1. N_O near the a-Al2O3/a-InGa3Zn2O8 interface, 6.3 Å into the amorphous InGa3Zn2O8 from interface 1, at a site bonded to 1 Ga + 2 In + 1 Zn, Fermi level at the VBM of amorphous InGa3Zn2O8, against N2 molecules and O2 molecules: r2SCAN meta-GGA (remark: one site in one model; includes a wider rearrangement of the stack; not converged with the cell's size; an unsure charge correction; not checked against measurements) formation energy, charge state +5 -2.39 eV, formation energy, charge state +3 0.23 eV
2. monoclinic hafnium oxide, Sc-for-Hf substitution (ScHf), charge +1, spin 1, about C1 symmetry, nucleus: O with 3 Hf at 2.04 to 2.14 Å, 2.71 Å from the atom with the most spin: HSE06 hybrid DFT (remark: a lower, rearranged state exists) integrated p spin density inside the atomic PAW sphere 0.034 electrons
3. hydroxylated bixbyite In2O3(111) substrate with 3.4 × 10¹⁴ bridging OH groups/cm², surface O atom (bonded to 2 H and In; donating 2 H bonds to O; 0.9 Å above the adsorbate-free surface's top heavy atom) beside reacted HCOOH (split into CHO2 (on In) and H (on O)), areal coverage of 0.56 per square nanometer: r2SCAN ΔSCF on r2SCAN+rVV10 geometries (remark: other products may be lower) E_B(O 1s) (adsorbate-free surface E_vac = 0, calibrated to one experimental line) 537.76 eV, oxygen 1s core-electron binding energy shift (ΔCEBE) from the same level in the substrate 3.89 eV, O 1s core-level shift excluding final-state screening, relative to the same line of the substrate 1.90 eV, final-state contribution to the O 1s core-level shift relative to the substrate peak 1.99 eV
4. RuTi (space group Pm-3m), Cl migration by the interstitial mechanism, at the highest saddle for diffusion in three dimensions, Cl next to 3 Ru and 2 Ti: r2SCAN meta-GGA energy ħω of the lower of the two Cl modes transverse to the diffusion path (frozen lattice) 57 meV, ħω of Cl (stiffer of two modes perpendicular to the path, fixed host) 60 meV
5. SiH2Cl2 adsorbed on Co-precovered (5.4 nm⁻²) Si-terminated CoSi2(111), A = 1.12 nm²: rev-vdW-DF2 (remark: an adsorbed state may be short-lived; it may split as it lands) minimum bond length from adsorbed-species silicon to surface cobalt 2.27 Å, minimum Si-Si bond length between adsorbate and surface 2.64 Å, minimum bond length from adsorbed-species hydrogen to surface cobalt 1.53 Å, minimum bond length from adsorbed-species chlorine to surface cobalt 2.30 Å, d_max(Cl-Si) within the adsorbate 2.22 Å, d_max(Si-H) within the adsorbate 1.88 Å
6. silicon-rich amorphous SiN:H containing 13 at.% hydrogen (modeled as Si52N56H16), reaction Si-H + H2 → Si-H + H2 of one molecule with one Si-H bond, for one typical 1.49 Å Si–H bond, with the attacked Si bonded to 1 H, 1 N and 2 Si, and the leaving H to 1 Si: r2SCAN+rVV10 (remark: this method missed its lab check on reaction energies; the glass is a bond-switching model; an exchange, so it measures only a rearrangement of the glass) ΔE_rxn (vs. free molecule + empty glass, by-product removed to the gas phase, negative = favourable) 0.00 eV
7. Ta at the [1-10]-tilt Σ3 (112) coherent twin boundary in body-centered cubic W, substitutional (W replaced), solute loading 1.36 atoms per nm²: PBEsol + Landauer transport (remark: the same calculation in r2SCAN missed its lab check on pure metals' clean boundaries; the solute hardly binds there; the solute's site lies off the boundary plane; may not be converged) excess specific resistance relative to the clean boundary 0.034 fΩ m², ASR (area-specific resistance) 0.998 fΩ m², 1 − T̄ (T̄ = mean electron transmission probability) 47.9 %, areal Landauer conductance 0.4801 ×10¹⁵ S/m²
8. amorphous Al2O3/amorphous In3GaZn2O8 heterostructure, O atom (bonded to 2 Al at 1.82 to 1.91 Å, 1 In at 2.16 Å and 1 Zn at 2.18 Å; 2.5 Å from the defect's centre; 0.6 Å into the amorphous Al2O3 from the interface) at an O vacancy (charge +2; 0.4 Å into the amorphous Al2O3 from the interface) in a stack: HSE06 ΔSCF (remark: atoms' shifts narrowly missed their lab check; one small model of the interface; includes a wider rearrangement of the stack) oxygen 1s binding energy minus its average over the interior of the amorphous Al2O3 lacking the defect 0.51 eV
9. stack of two MoSSe monolayers with opposing dipoles (S-Mo-Se/Se-Mo-S) in the AbA BcB arrangement, vertical pressure P_z = 4 GPa, site labels in bottom-up order, uppercase anions: HSE06 on r2SCAN+rVV10 geometries (remark: not checked against measurements) energy separation of the two uppermost valence bands at the K point 96 meV, average electrostatic potential at the top-layer atoms relative to the bottom-layer atoms -72.4 mV
10. hexagonal boron nitride, B on the N site next to a Be-for-B substitution (BN–BeB), using measured cell parameters, net charge +3: r2SCAN meta-GGA Bader charge of one B atom 1.2 Å from the defect center 2.16 e, average partial charge from Bader analysis of 2 nitrogen atoms 1.6 Å away from the defect center -2.33 e, average partial charge from Bader analysis of 2 boron atoms 2.2 Å away from the defect center 1.52 e, Bader charge of one N atom 2.6 Å from the defect center -2.25 e, q_Bader(N) for one atom 2.7 Å from the defect center (lower of 2 distinct values at this distance) -2.32 e, q_Bader(N) at 2.7 Å from the defect centre (mean of 2 atoms, higher-valued of 2 distinct sets there) -2.21 e
11. SiO2/4H-SiC(1-100) stack, Si atom (bonded to 2 O at 1.63 to 1.69 Å and 1 C at 2.15 Å; 2.6 Å from the defect's centre; 1.5 Å into the amorphous SiO2 from the interface) at interstitial C (charge 0; 0.9 Å into the 4H-SiC from the interface) in a stack: PBEsol ΔSCF on HSE06 geometries (remark: atoms' shifts narrowly missed their lab check; one small model of the interface; includes a wider rearrangement of the stack; atoms move off their sites; the frozen core made Si's shifts 12% too large in test molecules) Si 2p binding energy shift with respect to the same atom without the defect -0.53 eV, ΔE_B^initial(Si 2p) vs. the same atom without the defect -0.46 eV, final-state (screening) contribution to the Si 2p binding energy shift relative to the same atom in the defect-free structure -0.07 eV
12. bare cubic TaN(100), distorted, surface Ta atom (bonded to 5 N, and to Cl of the adsorbate; 0.5 Å below the adsorbate-free surface's top heavy atom; one of 3 alike) beside reacted GaCl3 (split into Cl2Ga (on Ta) and Cl (on Ta)), coverage 0.65 per nm²: r2SCAN ΔSCF on r2SCAN+rVV10 geometries (remark: its lab check passed, but had no case like this; the thin slab distorts; the surface is metastable, as it has a lower form; the slab is probably too thin, so it may be 0.4 eV off; other products may be lower) tantalum 4f7/2 core-electron binding energy shift (ΔCEBE) from the same level in the substrate 0.02 eV, Ta 4f7/2 core-level shift excluding final-state screening, relative to the same line of the substrate -0.04 eV, final-state contribution to the Ta 4f7/2 core-level shift relative to the substrate peak 0.06 eV
13. Mg_Si at the (131) twin boundary in C54 TiSi2, Si replaced by the solute 0.5 Å from the plane of the boundary, one solute every 0.73 nm², axes a, b, c in order of increasing length: r2SCAN meta-GGA (remark: not checked against measurements) impurity segregation energy with respect to a substitutional lattice site in bulk TiSi2 (negative if bound) -0.70 eV
14. clean (110) surface of GaAs, reaction AsH3(g) → AsH2* + H* (dissociative adsorption; AsH2 goes to the Al atom and H to the As atom) at two bonded surface atoms (bare Al and bare As), surface supercell of 1.35 nm²: r2SCAN+rVV10 (remark: not checked against measurements) binding energy before reaction (negative if bound) -0.81 eV, energy of the product relative to the separated reactants -0.33 eV, energy of reaction from isolated reactants to product, at the best site identified -0.90 eV
15. MoSi2 (molybdenum disilicide) (space group I4/mmm), unsupported (101) film with a thickness of 1.19 nm, made, atomic layers: 12, termination: Si on Mo (both surfaces), as-cut outer layer spacing: 0.99 Å, adsorbate: H (ordered, top surface), coverage: 7.4 atoms/nm², temperature: 300 K, current direction: [1-1-1]: PBEsol on rescaled r2SCAN geometries (remark: not checked against measurements) ballistic Landauer conductance per unit width at μ − E_F = -0.2 eV 4.13 G₀/nm, ballistic Landauer conductance per unit width at μ − E_F = -0.1 eV 4.47 G₀/nm, ballistic Landauer conductance per unit width at μ − E_F = +0.1 eV 4.25 G₀/nm, ballistic Landauer conductance per unit width at μ − E_F = +0.2 eV 4.08 G₀/nm
16. hydroxylated α-Al2O3 substrate, (0001) face, bridging OH site density 15.3 nm⁻², reaction O-H* + O-AlMe2* → (O)2AlMe* + CH4 (later ligand exchange; following O-H* + AlMe3 → O-AlMe2* + CH4; the grafted Al is bonded to one O and one OH of the surface), surface supercell of 1.37 nm²: rev-vdW-DF2//r2SCAN+rVV10 (remark: not checked against measurements) ΔE_rxn (separated products, best site found) -1.57 eV
17. CuAu-I ordered As2GaIn (space group P-4m2), Be-for-Ga substitution next to a S-for-As substitution (BeGa–SAs), In/Ga ordered on alternating (001) planes (real alloy mostly random), charge state 0, Cs symmetry: RPBE at r2SCAN's lattice Be–S bond length at the defect (64-site supercell, single k-point) 2.234 Å
18. antipolar orthorhombic HfO2 (space group Pbca) in which yttrium substitutes for 3.12% of the cations and hydrogen for 1.56% of the anions, cell and ions relaxed to zero stress, single Hf31YO63H SQS cell: r2SCAN+rVV10 average Bader charge of Y 2.22 e, average Bader charge of Hf 2.73 e, average Bader charge of O -1.37 e, average Bader charge of H -0.66 e
19. cubic yttrium oxide (space group Ia-3), native O interstitial next to a native O interstitial (O_i–O_i), charge +1, spin 1/2, about C1 symmetry, nucleus: O with 1 O at 1.32 Å and 2 Y at 2.30 to 2.32 Å, part of the defect and with the most spin: PBEsol on HSE06 geometries isotropic ¹⁷O HFCC -21.1 MHz, ¹⁷O anisotropic HFCC A_aniso (A∥ = A_iso + 2A_aniso) -77.0 MHz, eQV_zz/h at the ¹⁷O nucleus 13.0 MHz, N↑ − N↓ in the atom's Voronoi cell 0.446 electrons
20. amorphous ternary oxide containing indium and zinc in a mole ratio of 2 to 1, O atom (bonded to 1 In and 2 Zn; 3.43 Å from the defect) at interstitial H (charge -1; as a hydroxyl; nearest metals Zn at 2.5 Å, Zn at 2.7 Å, In at 2.7 Å, In at 3.0 Å and In at 3.0 Å): r2SCAN meta-GGA (remark: not checked against measurements; a learned potential made the glass; the structure isn't a minimum in HSE06; it may ionize in a larger cell; metals trap two of the electrons, and in HSE06 such forms are almost never as stable as charge +1; includes a lasting rearrangement of the glass; without the cell's charged background, about 0.2 eV higher per unit of positive charge; with the core hole its sign may differ) initial-state O 1s core-level binding energy shift relative to the O average in the defect-free film -0.05 eV, change in the atom's initial-state O 1s binding energy on introducing the defect 0.10 eV
21. C-doped AlN (P63mc, 6.25% of Al sites substituted, 3.0×10²¹ cm⁻³), neutral-dopant supercell, cell held at the pristine r2SCAN lattice, mirror-only site symmetry, spin-orbit coupling omitted: TASK on r2SCAN geometries (remark: not checked against measurements) calculated band centre of the majority-spin C p impurity band in the band gap above the VBM 3.22 eV, calculated lower band edge of the majority-spin C p defect band within the gap, above E_V 3.07 eV, calculated upper edge of the majority-spin carbon p level in the band gap above the valence-band maximum 3.33 eV, occupation of the majority-spin C-p level between the VBM and CBM 100 %, fraction of the majority-spin C p in-gap state localized on C 49 %
22. bare (100) face of Nb, recoil ejection of Nb from the surface, 7.7 eV of kinetic energy imparted along the outward normal to the outermost Nb, bound to the surface by 9 Nb–Nb bonds, 0.87 nm² supercell at 0 K, one MD run: r2SCAN molecular dynamics mag. moment on the Nb (atomic spheres, 142.44 fs) 3.36 μ_B, mag. moment on the Nb (atomic spheres, 178.44 fs) 3.40 μ_B, mag. moment on the Nb (atomic spheres, 226.44 fs) 3.42 μ_B
23. Si2N2O (disilicon dinitride oxide), O primary knock-on atom (PKA), sinoite lattice with c < b < a, 2-fold Si-coordinated site, cell size 200 atoms, temperature 0 K, [-0.39 1 -0.21] knock-on, 48° off the vector to a bonded neighbour, N atom 2.6 Å ahead with a lateral offset of 0.6 Å: r2SCAN molecular dynamics highest kinetic energy reached by any atom except the primary knock-on atom after a recoil of 11.9 eV 1.0 eV, highest kinetic energy reached by any atom except the primary knock-on atom after a recoil of 14.3 eV 1.4 eV, highest kinetic energy reached by any atom except the primary knock-on atom after a recoil of 17.2 eV 2.9 eV, highest kinetic energy reached by any atom except the primary knock-on atom after a recoil of 20.6 eV 1.9 eV, highest kinetic energy reached by any atom except the primary knock-on atom after a recoil of 22.6 eV 2.1 eV, highest kinetic energy reached by any atom except the primary knock-on atom after a recoil of 24.8 eV 2.3 eV
24. amorphous oxide with a metal composition of In:Ga:Zn = 1:3:6, O atom (bonded to 3 Ga; 3.05 Å from the defect) at an O vacancy holding one H (charge +1; as H on metal; the missing O was bonded to 1 In, 1 Ga and 2 Zn; nearest metals Zn at 1.9 Å, Zn at 2.0 Å, Ga at 2.4 Å, In at 2.4 Å and Zn at 2.9 Å): r2SCAN meta-GGA (remark: not checked against measurements; a learned potential made the glass; without the cell's charged background, about 0.2 eV higher per unit of positive charge; with the core hole its sign may differ) initial-state O 1s core-level binding energy shift relative to the O average in the defect-free film 0.28 eV, change in the atom's initial-state O 1s binding energy on introducing the defect 0.05 eV